Calculated properties

formula  space group  case  method  remark  result
HfTiS4  C2/c  sheet, 1 layer  r2SCAN+D3(BJ)  -  electron affinity 5.6 eV
ordered Mg₀.₂₅Zn₀.₇₅Te  P4̄3m, #215  -  GGA-PBE  -  a-axis length 6.267 Å
InGaAlN₃  Cm, #8  (010) surface, 6.5 Å thick layer  HSE06@PBE  -  electron affinity 4.0 eV
ordered WSe₁.₅Te₀.₅  P3m1, #156  neutral W_Se (site 3 of 3), 24-atom simulation cell, with respect to the elemental phases  PET-MAD-S 1.6 (machine-learned potential)  doubtful: it includes the strain energy of another functional's geometry  energy of formation 5.0 eV